Calculated properties

Compound & Symmetry & Case & Method & Remark & Result \\
\hline
GaSb & F-43m, No. 216 & Ga-site Be at the 90° Sb-core Shockley partial, Burgers vector 1/6⟨112⟩, line along ⟨110⟩, glide plane (111), core structure: glide set, with the double-period reconstruction, one defect per 17.3 Å of line & HSE06 on r2SCAN geometries & the same calculation in r2SCAN missed its lab check in Si; includes the potential of a charged line, which depends on the cell; an electronic state is unsure & binding energy to the dislocation in charge state -1 (positive = attractive) 0.33 eV \\
the product complex of the gas-phase protolysis Al(CH3CH(CH3)O)(CH3)2 + CH3CH2OH → Al(CH3CH2O)(CH3)2 + CH3CH(CH3)OH & - & singlet & ωB97X-D3(BJ) & - & Al–O separation for the bond that undergoes scission in the reaction 1.99 Å; Al-O Mayer bond order (bond broken by the reaction) 0.45; H–O separation for the bond that undergoes scission in the reaction 2.29 Å; H-O Mayer bond order (bond broken by the reaction) 0.03; aluminum–oxygen distance for the bond that the reaction forms 1.75 Å; Al-O Mayer bond order (bond formed by the reaction) 1.00 \\
amorphous In-Ga-Zn oxide (In:Ga:Zn = 5:1:6) & - & Zn atom (bonded to 4 O; 3.89 Å from the defect) at interstitial H (charge -1; as H on metal; nearest metals Zn at 1.6 Å, In at 2.0 Å, In at 3.3 Å, In at 3.3 Å and Zn at 3.4 Å) & r2SCAN & not checked against measurements; a learned potential made the glass; usually not the lowest form at this charge; without the cell's charged background, about 0.2 eV higher per unit of positive charge; with the core hole its sign may differ & initial-state ΔBE(Zn 1s) vs. the Zn mean in the defect-free film 0.16 eV; defect-induced initial-state shift in the Zn 1s binding energy of the same atom 0.02 eV \\
the aqueous cleavage of the Si-N bond of Si(NH2)2(OH)-NHSiH3 (a cluster model of silicon nitride) by HF2⁻ & - & no further explicit waters, etchant at 1 mol/L, associative path & ωB97M-V/C-PCM//B3LYP-D4 & this method missed its lab check; in ωB97M-V/SMD it lies below a neighboring minimum, so is no barrier from that side; with so few waters the separated reactants lie too high, so the etchant seems too reactive & G_rel of the 3rd TS (Si-N bond-breaking step, T = 25 °C, zero at isolated reactants) 21.2 kJ/mol \\
amorphous In-Zn oxide (In:Zn = 1:2) & - & Zn atom (bonded to 4 O; 3.43 Å from the defect) at interstitial H (charge -1; as a hydroxyl; nearest metals Zn at 2.3 Å, In at 2.4 Å, Zn at 2.5 Å, Zn at 2.6 Å and In at 3.1 Å) & r2SCAN & such values missed their lab check; a learned potential made the glass; it may ionize in a larger cell; metals trap two of the electrons, and in HSE06 such forms are almost never as stable as charge +1; includes a lasting rearrangement of the glass; the sign means little, as η is near 1 & ⁶⁷Zn quadrupolar coupling constant C_Q -7.9 MHz; η (EFG) 0.91 \\
H-terminated Ge(100)-(2×1) (one H per dimer atom) & - & etch step (*Ge)2(*GeH)Ge• + CH3F(g) → (*Ge)2(*GeH)GeF + CH3(g) (the dangling bond taking F from CH3F), 1.28 nm² cell & HSE06-D3(BJ)//r2SCAN+rVV10 with a CCSD(T) cluster correction & not checked against measurements & adsorption energy of the pre-reaction complex (negative if exothermic) -0.20 eV; ΔE (separated reactants → separated products) 0.02 eV; ΔE_rxn from isolated reactants to adsorbed products (before desorption) -0.15 eV; desorption energy of the gas-phase product 0.18 eV \\
MFM capacitor at V = 0 (film: Pca21 HfO₂ (001), both electrodes: TiN (111) with Ti termination) & - & 8 cation planes thick, rock-salt TiN strained to fit the film, abrupt single-domain model, polarization counted from cubic fluorite, with 1/2 O removed for each outermost cation at its top interface, polarized away from the top interface & r2SCAN+rVV10 & not checked against measurements & zero-field surface-normal polarization of the local structure at mid-thickness (cubic fluorite taken as P = 0) 54.4 μC/cm2; mid-film electric displacement 54.4 μC/cm2; εzz at the film center (relative to bulk at the same in-plane lattice) -0.1 %; bulk-averaged out-of-plane polar cation–anion offset Δz_bulk 0.29 Å \\
chlorine diffusion in the Rh lattice & - & - & r2SCAN & this method missed its lab check & Qd, including any defect formation 2.73 eV \\
Pt(111)/w-Al₀.₆₇Sc₀.₃₃N(0001)/Pt(111) capacitor in short circuit & - & 8 cation planes thick, ordered alloy with zigzag chains of the rarer cation, fcc Pt strained to fit the film, single domain, with In in place of all the outermost cations at its top interface & LDA on r2SCAN+rVV10 geometries & not checked against measurements; an interface reacted & energy of the up-polarized state relative to the down-polarized state -1.57 J/m2 \\
zincblende AlP & - & Li_{Al} & HSE06 & a charge may not be stable & E(0/+) - E_VBM 0.01 eV; E_CBM - E(0/+) 2.27 eV; E(−/0) - E_VBM 0.67 eV; E_CBM - E(−/0) 1.61 eV; E(2−/−) - E_VBM 0.90 eV; E_CBM - E(2−/−) 1.38 eV \\
interstitial H in amorphous In-Ge oxide (In:Ge = 5:1) & - & - & HISS & a learned potential made the glass; not checked against measurements; in r2SCAN it would probably ionise first at some sites & site-to-site standard deviation of the lowest H hopping barrier, metal-to-metal hops, q = -1 0.36 eV \\
amorphous gallium zinc oxide with an atomic Ga:Zn ratio of 1:2 & - & O atom (bonded to 2 Ga and 1 Zn; 3.07 Å from the defect) at an O vacancy holding one H (charge +1; as H on metal; the missing O was bonded to 1 Ga and 2 Zn; nearest metals Ga at 1.8 Å, Zn at 1.9 Å, Zn at 2.6 Å, Zn at 3.4 Å and Ga at 3.4 Å) & r2SCAN & not checked against measurements; a learned potential made the glass; without the cell's charged background, about 0.2 eV higher per unit of positive charge; with the core hole its sign may differ & initial-state ΔBE(O 1s) vs. the O mean in the defect-free film 0.13 eV; defect-induced initial-state shift in the O 1s binding energy of the same atom 0.17 eV \\
interstitial H near the a-Y₂O₃/a-SiO₂ interface & - & 3.8 Å into the amorphous Y2O3 from interface 1, bonded to 1 O at charge +2, bonded to 3 Y at charge -1 & HSE06 & one site in one model; shallow levels aren't counted; includes a wider rearrangement of the stack; a charge may be bound only by the small cell; its depth differs with its charge & thermodynamically stable charge state with EF at the valence band maximum of amorphous Y₂O₃ 2 e; most stable charge state when EF lies at the CBM of a-Y₂O₃ -1 e \\
aqueous Si–N cleavage of the Si(OH)₂F-NHSiH₃ cluster model of SiN_x with water as the reactant and NH₃ as the promoter & - & 3 further explicit waters, etchant at 1 mol/L, associative path & PBE0-D3(BJ)/SMD//B3LYP-D4 & this method missed its lab check; the change with temperature is unreliable; ωB97M-V's Si-N barriers are far below those from measured etch rates & log10 of the reaction rate per bond in 1/s from the Eyring equation at 80 °C with 1 M etchant 5.4 \\
pristine Ir(111) slab & - & band of the antisymmetric C-H stretch of CH3 bonded to N (2 modes per cell) at the reacting site before the step SiMe3* → SiMe2* + Me* (earlier: SiMe3(NMe2) dissociates at its bond to NMe2), 1.0 nm² cell & r2SCAN+rVV10 & - & mean bond length ⟨r⟩ of the stretching bonds 1.096 Å; Cartesian harmonic force constant k coupling the two atoms along their bond 29.0 eV/Å² \\
3C-SiC & F-43m & Mn on Si's site, net spin 3 μB at charge 0 and 4 μB at charge -1 & DD-r2SCAN + one-dimensional multiphonon theory with HSE06 coupling & from an extrapolated curve; such values missed their lab check badly, and real capture can be far faster & direct MPE electron capture cross section at room temperature (initial charge 0) 1.8e-16 cm² \\
Q³ α-cristobalite SiO₂(101) surface (4.9 SiOH nm⁻²) & - & band of the O-H stretch of weakly hydrogen-bonded OH bonded to Si (one mode per cell) at the reacting site before the step O-SiMe3* + InMe3 → O-InMe2* + SiMe4 (earlier: SiMe3(NMe2) binds at O-H and loses NMe2 as HNMe2), 1.6 nm² cell & r2SCAN+rVV10 & - & mean bond length ⟨r⟩ of the stretching bonds 0.964 Å; Cartesian harmonic force constant k coupling the two atoms along their bond 48.9 eV/Å²; H-bond contact distance between H and O 2.42 Å \\
AlTa₂C & P6₃/mmc, No. 194 & Agᵢ & optB86b-vdW on r2SCAN geometries & not checked against measurements & heat of solution of Ag from bulk silver 2.15 eV \\
transition state of the gas-phase reaction Hf(MeCp)2(CH3)2 + SiF(OH)(OSiH3)2 → Hf(OSiF(OSiH3)2)(MeCp)2(CH3) + CH4 & - & singlet path; second reactant: a molecular model of a silanol beside a fluoride; surface modeled: silica & ωB97X-D3(BJ) & - & breaking Hf–C bond length 2.49 Å; Mayer bond order of the breaking Hf–C bond 0.77; breaking H–O bond length 1.04 Å; Mayer bond order of the breaking H–O bond 0.60; distance between the Hf and O atoms of the bond being made 2.35 Å; Hf–O Mayer bond order (forming bond) 0.33 \\
crystalline GaAlAs₂ (P-4m2) with 6.8×10²⁰ cm⁻³ of O impurities at 3.12% As-site occupancy & - & ordered alloy, periodic array of neutral dopants, at the undoped r2SCAN lattice, site symmetry m, no spin-orbit coupling & LAK on r2SCAN geometries & not checked against measurements; another form is close in energy, and other methods may prefer it & computed average energy above Ev of the dopant-induced gap band in the majority-spin channel 0.92 eV; computed E_bottom(in-gap impurity band, majority spin) − EV 0.67 eV; computed energy from the top of the valence band to the top of the majority-spin impurity band within the bandgap 0.98 eV; in-gap impurity band filling (majority spin) 100 %; O character of the majority-spin in-gap impurity band 8 %; contribution of the atoms neighboring O to the majority-spin in-gap impurity band 43 % \\
cubic Y₂O₃ & - & Ni_{Y}, on the Y site with 6 O neighbours at a mean 2.28 Å, net spin 2 μB at charge -1 and 1 μB at charge -2, in a metastable form at charge -1 & HISS & such values missed their lab check & E_abs for electron photoemission to the conduction band from q = -2 (vertical) 2.96 eV \\
beta-Ga₂O₃ & C2/m, No. 12 & Be_{Ga}–V_{O} center, on the Ga site with 4 O neighbours at a mean 1.84 Å and the O site with 3 Ga neighbours at a mean 1.91 Å, net spin 1 μB at charge 0 and 0 μB at charge -1, in a metastable form at charge -1 & HSE06 & one charge is never the lowest (negative U); such energies were too low in their lab check & E_abs for electron photoemission to the conduction band from q = -1 (vertical) 2.34 eV \\
amorphous indium zinc oxide with an atomic In:Zn ratio of 1:1 & - & O atom (bonded to 2 In and 2 Zn at 2.00 to 2.16 Å), defect-free, quenched sample 5 & HSE06 on r2SCAN geometries & such values missed their lab check; a learned potential made the glass & oxygen-17 quadrupolar coupling C_Q 3.09 MHz \\
rutile SnO₂ & - & Ga_{Sn}–Ta_{Sn} center, charge +1, spin 1/2, about Cs symmetry, nucleus: Sn with 6 O at 2.06 to 2.07 Å, 4.66 Å from the atom with the most spin & HSE06 & - & local spin population from Voronoi analysis 0.000 electrons \\
the aqueous equilibrium [Ce(C2O4)2(H2O)4]⁻ + C2O4²⁻ ⇌ [Ce(C2O4)3(H2O)2]³⁻ + 2 H2O & - & ligand, in any protonation state: oxalate & ωB97M-V/SMD//B3LYP-D4 with no outer waters & this method missed its lab check; the method's mean absolute error on like measurements is 9.3 log units & binding constant expressed as log10 K at 25 °C 8.3; ΔG° of reaction at 25 °C -47.5 kJ/mol \\
gas-phase dissociation B(NH2)(NHtBu)2 → B(NHtBu)2 + NH2 & - & - & r2SCAN-D4//ωB97X-D3(BJ) & not checked against measurements & ΔE_diss(0 K) 4.79 eV \\
AlHI₂* on Al-terminated D0₂₃ (tI16) ZrAl₃(110) & - & - & RPBE//rev-vdW-DF2 & the same calculation in rev-vdW-DF2 missed its lab check & adsorbate binding energy (negative = attractive) -1.77 eV; reaction energy of formation from solid aluminum, gaseous HI and gaseous H₂ -3.22 eV \\
reaction AlCl* → Al* + Cl* on Al/Rh-terminated RhAl(110) precovered with 5.9 Cl per nm² & - & 1.01 nm² cell & harmonic transition-state theory on r2SCAN+rVV10//rev-vdW-DF2 & the same calculation in rev-vdW-DF2 missed its lab check on clean surfaces' barriers; any barrier to entering the layer is left out; only an estimate, as no saddle converged & log10 of the probability of reaction per impinging gas molecule at 300 °C, provided the layer does not block it 0.0 \\
TaAs & I4₁md, No. 109 & freestanding 1.17-nm-thick (001)-oriented thin film, 8 atomic layers, unlike faces with the top one Ta-terminated, with 8.4 N atoms/nm² adsorbed in an ordered layer on the top face, 300 K, current along the less conductive in-plane <100> axis & r2SCAN & not checked against measurements; for the clean film: a lower magnetic state may have been missed; for the clean film: magnetic here, unlike the bulk, perhaps spuriously & ballistic conductance relative to the clean film along the same crystal direction 1.41 \\
amorphous indium zinc oxide with an atomic In:Zn ratio of 2:1 & - & O atom (bonded to 1 In and 3 Zn; 3.09 Å from the defect) at an O vacancy (charge 0; the missing O was bonded to 1 In and 2 Zn; nearest metals Zn at 1.7 Å, In at 1.8 Å, Zn at 2.4 Å, In at 3.5 Å and In at 3.5 Å) & LAK on r2SCAN geometries & such values missed their lab check; a learned potential made the glass; includes a lasting rearrangement of the glass & oxygen-17 quadrupolar coupling C_Q 1.70 MHz \\
aqueous-phase Si–N bond breaking by H₃PO₄ in silicon nitride modeled by the Si(NH₂)(OH)₂-NH₂ cluster & - & 3 further explicit waters, etchant at 1 mol/L, associative path & ωB97M-V/SMD//B3LYP-D4 & this method missed its lab check; in ωB97M-V/SMD it lies below a neighboring minimum, so is no barrier from that side & ΔG‡(TS2, H transfer) measured from the separated reactants at 25 °C -25.1 kJ/mol \\
pristine tungsten (110) substrate & - & C atom (bonded to 2 H, N and C, and to W of the surface) of intact adsorbed Hf(NEtMe)4, coverage 0.67 per nm² & PBEsol ΔSCF on r2SCAN+rVV10 geometries & its lab check passed, but had no case like this & C 1s core-level binding energy (CLBE, Fermi-level reference, aligned to one measured peak) 285.59 eV \\